Calculated properties

Compound  Case  Theory  Remark  Result
gas-phase reaction Ir(C5Me5)(chd) + NH3 → Ir(NH2)(chd) + C5Me5H  chd: 1,3-cyclohexadiene  transition-state theory on r2SCAN-D4//PBE0-D3(BJ)  not checked against measurements; the saddle lies below the separated products; the barrier from the reactants' complex may be much higher  log10 of the reaction frequency per molecule (s⁻¹) in 100 Pa of co-reactant at 200 °C -14.7; log10 of the reaction frequency per molecule (s⁻¹) in 100 Pa of co-reactant at 300 °C -11.8; log10 of the reaction frequency per molecule (s⁻¹) in 100 Pa of co-reactant at 400 °C -9.8
the gas-phase reaction In(dmap) + H2O → In(OH) + Hdmap  dmap: 1-dimethylamino-2-propoxo  transition-state theory on CCSD(T)//PBE0-D3(BJ)  not checked against measurements; the saddle lies below the separated products; the reactants first form a complex; the barrier from the reactants' complex may be much higher  log10 of the reaction frequency per molecule (s⁻¹) in 100 Pa of co-reactant at 200 °C 3.6; log10 of the reaction frequency per molecule (s⁻¹) in 100 Pa of co-reactant at 300 °C 4.3; log10 of the reaction frequency per molecule (s⁻¹) in 100 Pa of co-reactant at 400 °C 4.5
gas-phase reaction SiH2(NEt2)2 + H2O → SiH2(NEt2)(OH) + HNEt2  -  transition-state theory on ωB97M-V//PBE0-D3(BJ)  not checked against measurements; the barrier from the reactants' complex may be much higher  log10 of the reaction frequency per molecule (s⁻¹) in 100 Pa of co-reactant at 200 °C -5.8; log10 of the reaction frequency per molecule (s⁻¹) in 100 Pa of co-reactant at 300 °C -4.5; log10 of the reaction frequency per molecule (s⁻¹) in 100 Pa of co-reactant at 400 °C -3.6
gas-phase reaction Rh(thd)(CO)2 + H2 → RhH(CO)2 + Hthd  thd: 2,2,6,6-tetramethyl-3,5-heptanedionato  transition-state theory on r2SCAN-D4//ωB97M-V  not checked against measurements; the saddle lies below the separated products; oxidative addition wasn't searched  log10 of the reaction frequency per molecule (s⁻¹) in 100 Pa of co-reactant at 200 °C -8.4; log10 of the reaction frequency per molecule (s⁻¹) in 100 Pa of co-reactant at 300 °C -6.1; log10 of the reaction frequency per molecule (s⁻¹) in 100 Pa of co-reactant at 400 °C -4.5
gas-phase reaction La(iPr-fmd)3 + NH3 → La(NH2)(iPr-fmd)2 + HiPr-fmd  iPr-fmd: N,N'-diisopropylformamidinato  transition-state theory on ωB97M-V//PBE0-D3(BJ)  not checked against measurements; the saddle lies below the separated products; the barrier from the reactants' complex may be much higher  log10 of the reaction frequency per molecule (s⁻¹) in 100 Pa of co-reactant at 200 °C -1.9; log10 of the reaction frequency per molecule (s⁻¹) in 100 Pa of co-reactant at 300 °C 0.4; log10 of the reaction frequency per molecule (s⁻¹) in 100 Pa of co-reactant at 400 °C 1.9
gas-phase reaction HfCp2Me2 + NH3 → HfCp2Me(NH2) + CH4  -  transition-state theory on PBE0-D3(BJ)  not checked against measurements; the barrier from the reactants' complex may be much higher  log10 of the reaction frequency per molecule (s⁻¹) in 100 Pa of co-reactant at 200 °C -6.2; log10 of the reaction frequency per molecule (s⁻¹) in 100 Pa of co-reactant at 300 °C -4.7; log10 of the reaction frequency per molecule (s⁻¹) in 100 Pa of co-reactant at 400 °C -3.7
gas-phase reaction Ge(NEt2)4 + NH3 → Ge(NH2)(NEt2)3 + HNEt2  -  transition-state theory on ωB97M(2)//PBE0-D3(BJ)  not checked against measurements; the barrier from the reactants' complex may be much higher  log10 of the reaction frequency per molecule (s⁻¹) in 100 Pa of co-reactant at 200 °C -15.0; log10 of the reaction frequency per molecule (s⁻¹) in 100 Pa of co-reactant at 300 °C -12.0; log10 of the reaction frequency per molecule (s⁻¹) in 100 Pa of co-reactant at 400 °C -9.9
gas-phase reaction AsBr3 + H2O → AsBr2(OH) + HBr  -  transition-state theory on ωB97M-V//PBE0-D3(BJ)  not checked against measurements; the barrier from the reactants' complex may be much higher  log10 of the reaction frequency per molecule (s⁻¹) in 100 Pa of co-reactant at 200 °C -4.2; log10 of the reaction frequency per molecule (s⁻¹) in 100 Pa of co-reactant at 300 °C -3.0; log10 of the reaction frequency per molecule (s⁻¹) in 100 Pa of co-reactant at 400 °C -2.1
gas-phase reaction SiMe3(NHSiMe3) + NH3 → SiMe3(NH2) + SiMe3(NH2)  -  transition-state theory on ωB97M(2)//PBE0-D3(BJ)  not checked against measurements; the barrier from the reactants' complex may be much higher  log10 of the reaction frequency per molecule (s⁻¹) in 100 Pa of co-reactant at 200 °C -17.0; log10 of the reaction frequency per molecule (s⁻¹) in 100 Pa of co-reactant at 300 °C -13.7; log10 of the reaction frequency per molecule (s⁻¹) in 100 Pa of co-reactant at 400 °C -11.4
gas-phase reaction MoO2(Me-amd)2 + H2 → MoO2H(Me-amd) + HMe-amd  Me-amd: N,N'-dimethylacetamidinato  transition-state theory on ωB97M-V//PBE0-D3(BJ)  not checked against measurements  log10 of the reaction frequency per molecule (s⁻¹) in 100 Pa of co-reactant at 200 °C -10.1; log10 of the reaction frequency per molecule (s⁻¹) in 100 Pa of co-reactant at 300 °C -7.7; log10 of the reaction frequency per molecule (s⁻¹) in 100 Pa of co-reactant at 400 °C -6.1
the gas-phase reaction Nb(OiPr)5 + H2O → Nb(OH)(OiPr)4 + iPrOH  -  transition-state theory on ωB97M-V//PBE0-D3(BJ)  not checked against measurements; the saddle lies below the separated products; the reactants first form a complex; the barrier from the reactants' complex may be much higher  log10 of the reaction frequency per molecule (s⁻¹) in 100 Pa of co-reactant at 200 °C 3.2; log10 of the reaction frequency per molecule (s⁻¹) in 100 Pa of co-reactant at 300 °C 2.9; log10 of the reaction frequency per molecule (s⁻¹) in 100 Pa of co-reactant at 400 °C 2.7
gas-phase reaction Pt(MeCp)Me3 + HF → Pt(MeCp)Me2F + CH4  -  transition-state theory on ωB97M-V//PBE0-D3(BJ)  not checked against measurements; the barrier from the reactants' complex may be much higher  log10 of the reaction frequency per molecule (s⁻¹) in 100 Pa of co-reactant at 200 °C -14.2; log10 of the reaction frequency per molecule (s⁻¹) in 100 Pa of co-reactant at 300 °C -11.3; log10 of the reaction frequency per molecule (s⁻¹) in 100 Pa of co-reactant at 400 °C -9.1
the gas-phase reaction MoCl6 + NH3 → MoCl5(NH2) + HCl  -  transition-state theory on r2SCAN-D4//PBE0-D3(BJ)  not checked against measurements; the barrier from the reactants' complex may be much higher  log10 of the reaction frequency per molecule (s⁻¹) in 100 Pa of co-reactant at 200 °C -2.0; log10 of the reaction frequency per molecule (s⁻¹) in 100 Pa of co-reactant at 300 °C -1.0; log10 of the reaction frequency per molecule (s⁻¹) in 100 Pa of co-reactant at 400 °C -0.3
the gas-phase reaction SiH3Cl + H2O → SiH3(OH) + HCl  -  transition-state theory on CCSD(T)//PBE0-D3(BJ)  not checked against measurements; the barrier from the reactants' complex may be much higher  log10 of the reaction frequency per molecule (s⁻¹) in 100 Pa of co-reactant at 200 °C -7.1; log10 of the reaction frequency per molecule (s⁻¹) in 100 Pa of co-reactant at 300 °C -5.3; log10 of the reaction frequency per molecule (s⁻¹) in 100 Pa of co-reactant at 400 °C -4.0
the gas-phase reaction MoCl4(PMe3)2 + NH3 → MoCl3(NH2)(PMe3)2 + HCl  -  transition-state theory on ωB97M-V//PBE0-D3(BJ)  not checked against measurements; a lower saddle may have been missed; the barrier from the reactants' complex may be much higher  log10 of the reaction frequency per molecule (s⁻¹) in 100 Pa of co-reactant at 200 °C -5.2; log10 of the reaction frequency per molecule (s⁻¹) in 100 Pa of co-reactant at 300 °C -4.1; log10 of the reaction frequency per molecule (s⁻¹) in 100 Pa of co-reactant at 400 °C -3.2
gas-phase reaction InMe3 + H2O → InMe2(OH) + CH4  -  transition-state theory on ωB97M-V//PBE0-D3(BJ)  not checked against measurements; the barrier from the reactants' complex may be much higher  log10 of the reaction frequency per molecule (s⁻¹) in 100 Pa of co-reactant at 200 °C -1.9; log10 of the reaction frequency per molecule (s⁻¹) in 100 Pa of co-reactant at 300 °C -1.0; log10 of the reaction frequency per molecule (s⁻¹) in 100 Pa of co-reactant at 400 °C -0.4
the gas-phase reaction Si(OEt)4 + H2S → Si(OEt)3(SH) + EtOH  -  transition-state theory on CCSD(T)//PBE0-D3(BJ)  not checked against measurements; the barrier from the reactants' complex may be much higher  log10 of the reaction frequency per molecule (s⁻¹) in 100 Pa of co-reactant at 200 °C -12.9; log10 of the reaction frequency per molecule (s⁻¹) in 100 Pa of co-reactant at 300 °C -10.3; log10 of the reaction frequency per molecule (s⁻¹) in 100 Pa of co-reactant at 400 °C -8.5
gas-phase reaction Sn(NMe2)4 + H2S → Sn(NMe2)3(SH) + HNMe2  -  transition-state theory on ωB97M(2)//PBE0-D3(BJ)  not checked against measurements; the reactants first form a complex; the barrier from the reactants' complex may be much higher  log10 of the reaction frequency per molecule (s⁻¹) in 100 Pa of co-reactant at 200 °C 3.2; log10 of the reaction frequency per molecule (s⁻¹) in 100 Pa of co-reactant at 300 °C 3.2; log10 of the reaction frequency per molecule (s⁻¹) in 100 Pa of co-reactant at 400 °C 3.2
gas-phase reaction TiMe4 + NH3 → TiMe3(NH2) + CH4  -  transition-state theory on CCSD(T)//PBE0-D3(BJ)  not checked against measurements; the barrier from the reactants' complex may be much higher  log10 of the reaction frequency per molecule (s⁻¹) in 100 Pa of co-reactant at 200 °C -2.9; log10 of the reaction frequency per molecule (s⁻¹) in 100 Pa of co-reactant at 300 °C -1.9; log10 of the reaction frequency per molecule (s⁻¹) in 100 Pa of co-reactant at 400 °C -1.1
the gas-phase reaction ZrH4 + H2S → ZrH3(SH) + H2  -  transition-state theory on ωB97M(2)//PBE0-D3(BJ)  not checked against measurements; the reactants first form a complex; the barrier from the reactants' complex may be much higher; at the collision or kT/h limit  log10 of the reaction frequency per molecule (s⁻¹) in 100 Pa of co-reactant at 200 °C 6.9
gas-phase reaction Ta(NtBu)(NEt2)3 + HF → Ta(NtBu)F(NEt2)2 + HNEt2  -  transition-state theory on r2SCAN-D4//PBE0-D3(BJ)  not checked against measurements; the reactants first form a complex; the barrier from the reactants' complex may be much higher  log10 of the reaction frequency per molecule (s⁻¹) in 100 Pa of co-reactant at 200 °C 6.6; log10 of the reaction frequency per molecule (s⁻¹) in 100 Pa of co-reactant at 300 °C 5.8; log10 of the reaction frequency per molecule (s⁻¹) in 100 Pa of co-reactant at 400 °C 5.3
gas-phase reaction Hf(OMe)4 + H2O → Hf(OH)(OMe)3 + MeOH  -  transition-state theory on r2SCAN-D4//PBE0-D3(BJ)  not checked against measurements; the saddle lies below the separated products; the reactants first form a complex; the barrier from the reactants' complex may be much higher  log10 of the reaction frequency per molecule (s⁻¹) in 100 Pa of co-reactant at 200 °C 4.8; log10 of the reaction frequency per molecule (s⁻¹) in 100 Pa of co-reactant at 300 °C 4.6; log10 of the reaction frequency per molecule (s⁻¹) in 100 Pa of co-reactant at 400 °C 4.4
gas-phase reaction MoO2(iPr-amd)2 + H2 → MoO2H(iPr-amd) + HiPr-amd  iPr-amd: N,N'-diisopropylacetamidinato  transition-state theory on ωB97M(2)//PBE0-D3(BJ)  not checked against measurements  log10 of the reaction frequency per molecule (s⁻¹) in 100 Pa of co-reactant at 200 °C -12.5; log10 of the reaction frequency per molecule (s⁻¹) in 100 Pa of co-reactant at 300 °C -9.8; log10 of the reaction frequency per molecule (s⁻¹) in 100 Pa of co-reactant at 400 °C -7.8
gas-phase reaction TiCp(NMe2)3 + H2O → TiCp(NMe2)2(OH) + HNMe2  -  transition-state theory on ωB97M(2)//PBE0-D3(BJ)  not checked against measurements; the barrier from the reactants' complex may be much higher  log10 of the reaction frequency per molecule (s⁻¹) in 100 Pa of co-reactant at 200 °C -1.9; log10 of the reaction frequency per molecule (s⁻¹) in 100 Pa of co-reactant at 300 °C -1.3; log10 of the reaction frequency per molecule (s⁻¹) in 100 Pa of co-reactant at 400 °C -0.9
gas-phase reaction ZnEt2 + H2S → ZnEt(SH) + C2H6  -  transition-state theory on PBE0-D3(BJ)  not checked against measurements; the barrier from the reactants' complex may be much higher  log10 of the reaction frequency per molecule (s⁻¹) in 100 Pa of co-reactant at 200 °C -3.5; log10 of the reaction frequency per molecule (s⁻¹) in 100 Pa of co-reactant at 300 °C -2.5; log10 of the reaction frequency per molecule (s⁻¹) in 100 Pa of co-reactant at 400 °C -1.7
gas-phase reaction Zn(iPr)2 + H2O → Zn(iPr)(OH) + C3H8  -  transition-state theory on ωB97M-V//PBE0-D3(BJ)  not checked against measurements; the barrier from the reactants' complex may be much higher  log10 of the reaction frequency per molecule (s⁻¹) in 100 Pa of co-reactant at 200 °C -6.1; log10 of the reaction frequency per molecule (s⁻¹) in 100 Pa of co-reactant at 300 °C -4.6; log10 of the reaction frequency per molecule (s⁻¹) in 100 Pa of co-reactant at 400 °C -3.5
gas-phase reaction MoCpMe(CO)3 + NH3 → MoCp(NH2)(CO)3 + CH4  -  transition-state theory on CCSD(T)//PBE0-D3(BJ)  not checked against measurements; the barrier from the reactants' complex may be much higher  log10 of the reaction frequency per molecule (s⁻¹) in 100 Pa of co-reactant at 200 °C -23.1; log10 of the reaction frequency per molecule (s⁻¹) in 100 Pa of co-reactant at 300 °C -18.6; log10 of the reaction frequency per molecule (s⁻¹) in 100 Pa of co-reactant at 400 °C -15.3
gas-phase reaction NiCp2 + H2O → NiCp(OH) + CpH  -  transition-state theory on r2SCAN-D4//PBE0-D3(BJ)  not checked against measurements; the saddle lies below the separated products; the barrier from the reactants' complex may be much higher  log10 of the reaction frequency per molecule (s⁻¹) in 100 Pa of co-reactant at 200 °C -6.7; log10 of the reaction frequency per molecule (s⁻¹) in 100 Pa of co-reactant at 300 °C -5.0; log10 of the reaction frequency per molecule (s⁻¹) in 100 Pa of co-reactant at 400 °C -3.7
gas-phase reaction Si(NEtMe)4 + NH3 → Si(NH2)(NEtMe)3 + HNEtMe  -  transition-state theory on ωB97M(2)//PBE0-D3(BJ)  not checked against measurements; the barrier from the reactants' complex may be much higher  log10 of the reaction frequency per molecule (s⁻¹) in 100 Pa of co-reactant at 200 °C -17.6; log10 of the reaction frequency per molecule (s⁻¹) in 100 Pa of co-reactant at 300 °C -14.3; log10 of the reaction frequency per molecule (s⁻¹) in 100 Pa of co-reactant at 400 °C -11.9
gas-phase reaction AlBr3 + HF → AlFBr2 + HBr  -  transition-state theory on CCSD(T)//PBE0-D3(BJ)  not checked against measurements; the saddle lies below the separated products; the reactants first form a complex; the barrier from the reactants' complex may be much higher  log10 of the reaction frequency per molecule (s⁻¹) in 100 Pa of co-reactant at 200 °C 6.3; log10 of the reaction frequency per molecule (s⁻¹) in 100 Pa of co-reactant at 300 °C 5.8; log10 of the reaction frequency per molecule (s⁻¹) in 100 Pa of co-reactant at 400 °C 5.4
the gas-phase reaction Sr(C5Me5)2 + NH3 → Sr(C5Me5)(NH2) + C5Me5H  -  transition-state theory on PBE0-D3(BJ)  not checked against measurements; the saddle lies below the separated products; the barrier from the reactants' complex may be much higher  log10 of the reaction frequency per molecule (s⁻¹) in 100 Pa of co-reactant at 200 °C -5.0; log10 of the reaction frequency per molecule (s⁻¹) in 100 Pa of co-reactant at 300 °C -3.1; log10 of the reaction frequency per molecule (s⁻¹) in 100 Pa of co-reactant at 400 °C -2.3
the gas-phase reaction SiH2I2 + NH3 → SiH2I(NH2) + HI  -  transition-state theory on r2SCAN-D4//PBE0-D3(BJ)  not checked against measurements; the saddle lies below the separated products; the barrier from the reactants' complex may be much higher  log10 of the reaction frequency per molecule (s⁻¹) in 100 Pa of co-reactant at 200 °C 2.3; log10 of the reaction frequency per molecule (s⁻¹) in 100 Pa of co-reactant at 300 °C 2.4; log10 of the reaction frequency per molecule (s⁻¹) in 100 Pa of co-reactant at 400 °C 2.4